* Al$_4$NPAs$_2$ (Pm), in the Ga$_4$NPAs$_2$ lattice: MACE-MPA-0 (machine-learned potential) minimum optical phonon frequency ω$_{min}$ at the Γ point (imaginary modes negative) 79.37 cm⁻¹
* CuAu-ordered CuGaS2 (P-4m2): LDA hole effective mass (harmonic mean over directions) 0.291 m_0, G$_{VRH}$ 40.24 GPa, Hill-averaged Young's modulus 106.1 GPa, elastic stiffness c11 161.9 GPa, elastic stiffness c12 49.35 GPa [experimental value: CuGaS2 (chalcopyrite, I-42d): hole mass = 0.69 m_e]
* NiAs-type beryllium telluride (P6$_3$/mmc): HSE12 (remark: doubtful: it includes the strain energy of another functional's geometry) energy relative to zinc blende 564.8 meV per atom
* ReIn (P6/mmm): HISS calculated E$_g$ 0.00 eV
* Sr$_2$Cu$_2$MgO$_2$S$_2$ (I4/mmm): r2SCAN electron effective mass m* 0.28 m_0
* Mn2Fe2Ni (I4mm): LDA magnetic moment 2.55 μB/atom
* HfTiSe$_2$Te$_2$ (P3m1), biaxial ε$_∥$ = -2%, (0001) plane: r2SCAN density of states N(E) averaged over approximately E$_F$ ± 0.2 eV 0.288 states/eV per atom
* Hf$_4$CoSi (I422): PBEsol heat of formation -0.50 eV atom⁻¹
* PtTe$_5$ (P2/m): r2SCAN+SOC heat of formation -0.16 eV atom⁻¹
* potassium aluminium molybdate (P$\bar{3}$m1): mBEEF heat of formation -2.55 eV atom⁻¹
* Rb4SeTe (R-3m): r2SCAN+D3(BJ) calculated E$_g$ 2.21 eV
* Sn$_4$Se$_7$S (R3m): r2SCAN+rVV10 average volume per atom 26.4 Å3/atom
* KLiSe (P-6m2): TASK electron effective mass m* 0.37 m_0
* BaLu$_2$O$_4$ (Fd$\bar{3}$m): PBEsol ε$_s$ 16.7
* Zr2Sn (P63/mmc): r2SCAN (remark: doubtful) phonon contribution to the basal-plane electrical resistivity at room temperature 85.46 μΩ-cm, phonon-limited resistivity along the c axis at room temperature 25.55 μΩ-cm, electron-phonon coupling strength λ 0.123, conduction-electron mean free path at room temperature 11.68 nm
* Au$_2$SiS$_3$ (Cc): HSE06 calculated smallest direct gap 3.179 eV, hole effective mass (harmonic mean over directions) 0.730 m_0, G$_{VRH}$ 12.42 GPa, Hill-averaged Young's modulus 29.06 GPa, Hill-averaged Poisson ratio 0.170, longitudinal wave velocity of the polycrystalline aggregate 2.275 km/s
* L12 CrPt$_3$ (Pm$\bar{3}$m), biaxial ε$_∥$ = +0.75%, (001) plane: BEEF-vdW minimum optical phonon frequency ω$_{min}$ at the Γ point (imaginary modes negative) 108.7 cm⁻¹
* Na$_3$Ag$_2$AuF$_6$ (C2/m), biaxial ε$_∥$ = +0.8%, (001) plane: r2SCAN length of lattice vector a 5.662 Å, b-axis lattice constant 9.787 Å, unit-cell parameter c 6.802 Å, crystal density 5.457 g/cm^3, nearest-neighbor distance averaged over all atoms 2.091 Å, shortest bond length from Ag to its first coordination sphere 2.072 Å
* caesium hafnium chloride (Fm$\bar{3}$m): PBEsol average volume per atom 30.8 Å3/atom
* Hf$_2$PtSe$_3$Te$_3$ (Cm): LDA (remark: doubtful: the gap is so narrow that the bands may be crossed or inverted) calculated E$_g$ 0.14 eV
* TiOsCoGa (F$\bar{4}$3m): vdW-DF3-opt2 minimum optical phonon frequency ω$_{min}$ at the Γ point (imaginary modes negative) 208.9 cm⁻¹
* Ca$_4$Pd$_4$MgZn (C2/m): HSEsol+SOC average volume per atom 21.6 Å3/atom
* Cd2HgZnSe2S2 (Pmm2): MACE-MPA-0 (machine-learned potential) speed of sound (shear waves, polycrystal) 1.692 km/s, Θ$_D$ (elastic) 189.5 K
* Au$_3$InSb$_2$ (I4/mmm), +5.4% shear, axes [100] and [001]: rev-vdW-DF2 density of states N(E) averaged over approximately E$_F$ ± 0.2 eV 0.461 states/eV per atom, elastic strain energy 0.748 meV per atom, tangential stress 0.212 GPa
* K$_2$HfTeO$_6$ (Fm$\bar{3}$m): HSE06 calculated E$_g$ 4.37 eV
* Ba$_3$Pt$_3$AlZn$_2$In$_3$ (Cm): LDA (remark: doubtful: it includes the strain energy of another functional's geometry) enthalpy of mixing ΔH$_{mix}$ from the R3m end members BaPtZnIn and BaPtAlIn -4.916 meV per atom
* Ta$_2$W$_3$C$_2$N$_3$ (P3m1): PBEsol electrical resistivity at 300 K 32.2 μΩ-cm
* nitratine (nitrate of soda) (R$\bar{3}$c): HSE06+BSE binding energy E$_{bind}$ of the lowest momentum-direct exciton 5.050 eV
* CuAu$_2$In$_4$ (R$\bar{3}$m): r2SCAN+rVV10 heat of formation -0.20 eV atom⁻¹
* Mg$_2$Zn$_3$Se$_4$Te (R3m): SevenNet-l3i5 (machine-learned potential) G$_{VRH}$ 17.71 GPa, Hill-averaged Young's modulus 47.17 GPa, elastic stiffness c11 74.68 GPa, elastic stiffness c12 34.13 GPa, elastic stiffness c13 29.60 GPa, elastic stiffness c33 83.62 GPa
* Sr2CP2BrI (Cm): r2SCAN minimum optical phonon frequency ω$_{min}$ at the Γ point (imaginary modes negative) 39.77 cm⁻¹, mean high-frequency relative permittivity 4.492, n$_∞$ (orientational average) 2.119
* YCo2P2 (Fmmm): r2SCAN+rVV10 density of states N(E) averaged over approximately E$_F$ ± 0.4 eV 0.339 states/eV per atom, spin polarisation in the vicinity of the Fermi level 3.78 %, max. atomic spin moment m$_s$ 0.841 Bohr magnetons